Cs2AgAu (Fm-3m); DFT-r2SCAN; E$_{f}$: -0.12 eV/atom
Pb1 Se1 (R3m); DFT-PBE; E$_{f}$: -0.47 eV/atom [experiment: Pb1 Se1 (cubic, Fm-3m): formation enthalpy -103 kJ/mol]
Ti2NiCu (Pmmn); DFT-PBE; E$_{f}$: -0.23 eV/atom
F2 H1 Lu1 O1 (Pnma); DFT-PBE; E$_{f}$: -2.96 eV/atom
Ruddlesden–Popper K$_{2}$Eu$_{2}$Ti$_{3}$O$_{10}$; DFT-r2SCAN; E$_{f}$: -3.08 eV/atom
As1 Cu4 Te3 (Pmm2); DFT-r2SCAN; E$_{f}$: 0.01 eV/atom
double perovskite La$_{2}$FeCrO$_{6}$ (R$\bar{3}$); r2SCAN+U; E$_{f}$: -3.01 eV/atom
Eu1 Ni1 Pt1 (P6$_{3}$/mmc); DFT-PBE; E$_{f}$: -0.60 eV/atom